Task: estimate the r2SCAN+D3(BJ)-ATM result for a neutral Hf vacancy in HfTi₅C₃ (hafnium titanium carbide) (space group No. 12) (36-site supercell).
Answer: N(E) within ~0.4 eV of EF 0.671 states/eV per atom

Task: estimate the DFT-HSE06 result for Ti₂Ta₂C₃ (titanium tantalum carbide) (space group No. 2).
Answer: computed VBM–CBM gap 0.0 eV

Task: estimate the r2SCAN+SOC result for a Si atom occupying an As lattice site in BaTaRuAs₂ (barium tantalum ruthenium arsenide) (space group No. 119) (1 out of 10) (remark: doubtful: it includes the strain energy of another functional's geometry).
Answer: substitutional energy 0.8 eV

Task: estimate the DFT-r2SCAN result for a neutral Ta vacancy in Ta-Ru compound Ta₃Ru (space group No. 223) (tantalum-rich, 32 atoms/cell).
Answer: E_f 3.8 eV

Task: estimate the HSE03 result for cotunnite-type europium(II) chloride(010) surface (8.8 Å thick film).
Answer: electron affinity 2.1 eV

Task: estimate the DFT-PBEsol result for the Mg-Ag-Cu compound MgAgCu₂ (space group No. 139).
Answer: C13 96.72 GPa, C33 136.4 GPa, C44 69.40 GPa, isotropic Poisson ratio (VRH) 0.328, longitudinal sound speed in the polycrystalline material 4.632 km/s and aggregate shear-wave velocity VS 2.341 km/s

Task: estimate the DFT-PBEsol result for a Ta atom occupying a Mo lattice site (site 2 of 2) in β-magnesium molybdate (1 out of 4).
Answer: net spin magnetic moment per cell 1 μ_B and largest on-site spin moment 0.297 μ_B

Q: What does DFT-PBEsol give for a Mn atom occupying a Fe lattice site in FeAsO₄ (ferric arsenate) (space group No. 2) (1 out of 10)?
A: The substitutional energy is -0.9 eV.

Task: estimate the RPA@r2SCAN result for the Zr-Ru-Ir-Rh compound ZrRuIrRh (space group No. 47).
Answer: energy relative to the composition-weighted average of ZrRuIr₂ and ZrRuRh₂ in their P4/mmm forms 3.962 meV per atom

Task: estimate the HISS result for a (100) film of KGeF₃ (around 14 Å in thickness, indices relative to the ordered structure's axes, outermost K exchanged for Na).
Answer: computed VBM–CBM gap 4.8 eV

Q: What does DFT-r2SCAN give for Zn₃Mg₂S₄Se (space group No. 8)?
A: The conduction-band effective mass is 0.22 m_0.

Q: What does DFT-PBEsol give for the Sc-Co-Ga compound Sc₅Co₄Ga (space group No. 123) (remark: doubtful)?
A: The spin polarisation near the Fermi level is 26.01 %.

Q: What does DFT-r2SCAN give for Pb₃Se₂Te(11-20) surface (space group No. 164) (4.4 Å thick film)?
A: The γ_surf is 0.2 J m-2.

Task: estimate the DFT (LDA) result for the (100) surface plane of LaAuZn₂Si (lanthanum gold zinc silicide) (space group No. 44) (12.7 Å thick film) (remark: doubtful: it includes the strain energy of another functional's geometry).
Answer: γ_surf 1.4 J m-2

Task: estimate the r2SCAN+rVV10 result for NbV₃O₁₀ (niobium vanadium oxide) (space group No. 6) (remark: doubtful).
Answer: conduction-band effective mass 1.91 m_0

Q: What does DFT-HSE06 give for a Pb atom occupying a Sn lattice site (site 3 of 8) in ordered Sn₀.₅Ge₀.₄₃₇₅Si₀.₀₆₂₅ (space group No. 1) (1 out of 16)?
A: The N(E) within ~0.4 eV of EF is 0.064 states/eV per atom.

Task: estimate the DFT-HSE06 result for I substituting for Cl in a sheet of HfS2Cl2 (1 in 12).
Answer: electron affinity 3.9 eV

Q: What does DFT-PBEsol give for FeB-type zirconium monosilicide(110) surface (9.9 Å thick film)?
A: The E_vac − EF is 4.0 eV.

Q: What does WC give for Mg₂SiGeO₆ (space group No. 12)?
A: The computed VBM–CBM gap is 3.8 eV.

Task: estimate the r2SCAN+D3(BJ) result for a neutral Se vacancy (site 2 of 4) in NbW₂ReSe₈ (niobium tungsten rhenium selenide) (space group No. 44) (vs. pure elements, 24 atoms/cell).
Answer: E_f 3.1 eV

Task: estimate the DFT-HSE06 result for Ta substituting for Mo (site 1 of 2) in SrMoN3 (space group P1) (1 in 6).
Answer: a 3.685 Å, lattice parameter b 6.324 Å, lattice constant c 6.659 Å, average distance from the impurity site to the 5 nearest atoms 2.003 Å and change in average atomic volume 1.922 %

Task: estimate the DFT-PBEsol result for Te substituting for As in InAl3N3As (space group Pm) (1 in 4).
Answer: N(E) within ~0.4 eV of EF 0.103 states/eV per atom

Task: estimate the r2SCAN+rVV10 result for In substituting for Mn in a sheet of HMnCl3 (1 in 6) (remark: not the ground state).
Answer: ionisation energy 5.5 eV

Q: What does DFT-HSE06 give for a neutral F vacancy in PdF2-type cobalt(II) fluoride (24-site supercell) (remark: not the ground state)?
A: The net spin magnetic moment per cell is 23 μ_B and the largest on-site spin moment is 2.745 μ_B.

Q: What does DFT-PBEsol give for the Ca-Ag-Zn compound CaAg₁₁Zn (space group No. 2)?
A: The N(E) within ~0.4 eV of EF is 0.310 states/eV per atom.

Task: estimate the SevenNet-0 (machine-learned potential) result for the (100) surface of Sr2IrO3 (space group Immm) (3.6 Å film).
Answer: γ_surf 0.8 J m-2

Task: estimate the optB88-vdW result for the (11-20) surface plane of Co-Pt compound CoPt₃ (space group No. 166) (6.8 Å thick film).
Answer: total magnetic moment per atom 0.7 μB per atom

Q: What does optB88-vdW give for NbTi₃O₈ (niobium titanium oxide) (space group No. 8)?
A: The N(E) within ~0.4 eV of EF is 0.583 states/eV per atom.

Task: estimate the DFT-r2SCAN result for an Al atom occupying a Sn lattice site (site 2 of 2) in SnSi₂Ge₃ (space group No. 25) (1 out of 8).
Answer: a 4.037 Å, lattice parameter b 4.034 Å, lattice constant c 17.31 Å, average distance from the impurity site to the 4 nearest atoms 2.458 Å and change in average atomic volume -0.807 %

Task: estimate the DFT-PBEsol result for Hf₈Si (hafnium silicide) (space group No. 139).
Answer: N(E) within ~0.4 eV of EF 0.982 states/eV per atom

Task: estimate the DFT-r2SCAN result for the (11-20) surface of RbKCd2As2 (space group P-3m1) (9.0 Å film).
Answer: γ_surf 0.5 J m-2

Task: estimate the DFT-PBEsol result for the (100) surface plane of Ba₈Au₂P (barium gold phosphide) (space group No. 12) (19.9 Å thick film).
Answer: γ_surf 0.3 J m-2